Calculated properties

rock-salt magnesia, Ge-for-Mg substitution (GeMg), charge +2, no free-carrier scattering, 1e20 defects/cm³, 300 K, relaxation-time approximation / HSE06 (partly with r2SCAN force constants) + T-matrix and Boltzmann transport (remark: the same calculation in r2SCAN missed its lab check on dopants that give free carriers; the defect's scattering is probably a little low) / vibrational frequency below which modes carry 50% of the phonon heat flux: 5.6 THz / phonon MFP at 50% thermal conductivity accumulation: 32 nm
C (Fd-3m), Fe on C's site, neutral, 1e20 defects/cm³, 300 K, relaxation-time approximation / PBEsol (partly with r2SCAN force constants) + T-matrix and Boltzmann transport (remark: the same calculation in r2SCAN missed its lab check; from a small supercell, whose images affect the defect strongly) / vibrational frequency below which modes carry 50% of the phonon heat flux: 5.9 THz / phonon MFP at 50% thermal conductivity accumulation: 510 nm
ZnInGaO4 (R3m), Er on In's site, ordered model, neutral, 1e20 defects/cm³, 300 K, relaxation-time approximation / PBEsol (partly with r2SCAN force constants) + T-matrix and Boltzmann transport (remark: the same calculation in r2SCAN missed its lab check; the real, disordered material conducts heat much less well) / vibrational frequency below which modes carry 50% of the phonon heat flux: 1.5 THz / phonon MFP at 50% thermal conductivity accumulation: 210 nm
α-aluminium oxide, K-for-Al substitution (KAl), charge -2, K relaxed off the site, no free-carrier scattering, 1e20 defects/cm³, 300 K, relaxation-time approximation / PBEsol (partly with r2SCAN force constants) + T-matrix and Boltzmann transport (remark: the same calculation in r2SCAN missed its lab check on dopants that give free carriers; the defect's scattering is probably a little low) / vibrational frequency below which modes carry 50% of the phonon heat flux: 3.9 THz / phonon MFP at 50% thermal conductivity accumulation: 53 nm
beta-carborundum, N-for-C substitution (NC), charge +1, no free-carrier scattering, 1e20 defects/cm³, 300 K, relaxation-time approximation / PBEsol (partly with r2SCAN force constants) + T-matrix and Boltzmann transport (remark: the same calculation in r2SCAN missed its lab check on dopants that give free carriers; the defect's scattering is probably a little low; the change in the bonds probably reaches beyond the atoms calculated) / vibrational frequency below which modes carry 50% of the phonon heat flux: 5.2 THz / phonon MFP at 50% thermal conductivity accumulation: 610 nm
wurtzite gallium(III) nitride (No. 186), Ta-for-Ga substitution (TaGa), charge +2, no free-carrier scattering, 1e20 defects/cm³, 300 K, relaxation-time approximation / r2SCAN + T-matrix and Boltzmann transport (remark: this method missed its lab check on dopants that give free carriers; the defect's scattering is probably a little low) / vibrational frequency below which modes carry 50% of the phonon heat flux: 2.0 THz / phonon MFP at 50% thermal conductivity accumulation: 660 nm
zinc-blende indium(III) phosphide (No. 216), C-for-P substitution (CP), charge -1, no free-carrier scattering, 1e20 defects/cm³, 300 K, relaxation-time approximation / PBEsol (partly with r2SCAN force constants) + T-matrix and Boltzmann transport (remark: the same calculation in r2SCAN missed its lab check on dopants that give free carriers; the defect's scattering is probably a little low) / vibrational frequency below which modes carry 50% of the phonon heat flux: 1.3 THz / phonon MFP at 50% thermal conductivity accumulation: 590 nm
cubic boron monoarsenide (No. 216), Mg interstitial defect (Mg_i), charge +2, no free-carrier scattering, 1e20 defects/cm³, 300 K, relaxation-time approximation / PBEsol (partly with r2SCAN force constants) + T-matrix and Boltzmann transport (remark: the same calculation in r2SCAN missed its lab check on dopants that give free carriers; from a small supercell, whose images affect the defect strongly) / vibrational frequency below which modes carry 50% of the phonon heat flux: 2.8 THz / phonon MFP at 50% thermal conductivity accumulation: 570 nm
zinc-blende Ge0.5Si0.5, N interstitial defect (N_i), ordered model, charge -1, no free-carrier scattering, 1e20 defects/cm³, 300 K, relaxation-time approximation / HSE06 (partly with r2SCAN force constants) + T-matrix and Boltzmann transport (remark: the same calculation in r2SCAN missed its lab check on dopants that give free carriers; from a small supercell, whose images affect the defect strongly; the real, disordered material conducts heat much less well) / vibrational frequency below which modes carry 50% of the phonon heat flux: 1.4 THz / phonon MFP at 50% thermal conductivity accumulation: 810 nm
3C-gallium(III) phosphide, Cu interstitial defect (Cu_i), charge +1, no free-carrier scattering, 1e20 defects/cm³, 300 K, relaxation-time approximation / PBEsol (partly with r2SCAN force constants) + T-matrix and Boltzmann transport (remark: the same calculation in r2SCAN missed its lab check on dopants that give free carriers; the defect's scattering is probably a little low; may not be converged in the phonon mesh) / vibrational frequency below which modes carry 50% of the phonon heat flux: 1.3 THz / phonon MFP at 50% thermal conductivity accumulation: 450 nm
BN (F-43m), interstitial P, charge +1, no free-carrier scattering, 1e20 defects/cm³, 300 K, relaxation-time approximation / HSE06 (partly with r2SCAN force constants) + T-matrix and Boltzmann transport (remark: the same calculation in r2SCAN missed its lab check on dopants that give free carriers; the defect's scattering is probably a little low) / vibrational frequency below which modes carry 50% of the phonon heat flux: 8.4 THz / phonon MFP at 50% thermal conductivity accumulation: 110 nm
α-beryllia, H-for-O substitution (HO), charge -1, H relaxed off the site, like an interstitial beside a vacancy, no free-carrier scattering, 1e20 defects/cm³, 300 K, relaxation-time approximation / r2SCAN + T-matrix and Boltzmann transport (remark: this method missed its lab check on dopants that give free carriers; the defect's scattering is probably a little low) / vibrational frequency below which modes carry 50% of the phonon heat flux: 7.6 THz / phonon MFP at 50% thermal conductivity accumulation: 40 nm
zinc-blende GaAs (F-43m), interstitial H, charge +1, no free-carrier scattering, 1e20 defects/cm³, 300 K, relaxation-time approximation / r2SCAN + T-matrix and Boltzmann transport (remark: this method missed its lab check on dopants that give free carriers; the defect's scattering is probably a little low; rough, as an atom is too loosely held to be harmonic) / vibrational frequency below which modes carry 50% of the phonon heat flux: 1.8 THz / phonon MFP at 50% thermal conductivity accumulation: 120 nm
zinc-blende indium(III) arsenide (No. 216), Al-for-In substitution (AlIn), neutral, 1e20 defects/cm³, 300 K, relaxation-time approximation / HSE06 (partly with r2SCAN force constants) + T-matrix and Boltzmann transport (remark: the same calculation in r2SCAN missed its lab check) / vibrational frequency below which modes carry 50% of the phonon heat flux: 1.0 THz / phonon MFP at 50% thermal conductivity accumulation: 440 nm
monoclinic gallia, Si-for-Ga substitution (SiGa), tetrahedral Ga site, charge +1, no free-carrier scattering, 1e20 defects/cm³, 300 K, relaxation-time approximation / r2SCAN + T-matrix and Boltzmann transport (remark: this method missed its lab check on dopants that give free carriers; the defect's scattering is probably a little low) / vibrational frequency below which modes carry 50% of the phonon heat flux: 2.1 THz / phonon MFP at 50% thermal conductivity accumulation: 88 nm
cubic aluminium antimonide, B-for-Al substitution (BAl), neutral, 1e20 defects/cm³, 300 K, relaxation-time approximation / r2SCAN + T-matrix and Boltzmann transport (remark: this method missed its lab check) / vibrational frequency below which modes carry 50% of the phonon heat flux: 1.3 THz / phonon MFP at 50% thermal conductivity accumulation: 440 nm
bixbyite In2O3 (Ia-3), interstitial Al, charge +3, no free-carrier scattering, 1e20 defects/cm³, 300 K, relaxation-time approximation / r2SCAN + T-matrix and Boltzmann transport (remark: this method missed its lab check on dopants that give free carriers; the defect's scattering is probably a little low) / vibrational frequency below which modes carry 50% of the phonon heat flux: 1.2 THz / phonon MFP at 50% thermal conductivity accumulation: 170 nm